DFT results

| Formula | Symmetry | Case | Theory | Remark | Result |
|---|---|---|---|---|---|
| CsZnInAs2 | I-4m2, #119 | - | a photodiode's simulation (drift-diffusion, with HSE06's gap and carriers and r2SCAN's spectrum) | - | photodiode 3 dB bandwidth 5.79 GHz; product of 3 dB bandwidth and QE 0.82 GHz; photodiode saturation current density 2604.9 A/cm²; quantum efficiency under 940 nm illumination 14 % |
| Li4Ca(O2)3 | P-6c2 | (0001) surface | r2SCAN+rVV10 | may be polar | specific surface energy 1.74 J m-2 |